Simulation summary

Formula; Symmetry; Functional; Remark; Largest atomic spin magnetic moment [Bohr magnetons]
BLiMnO3; P-6; vdW-DF-cx; not the ground state; 4.428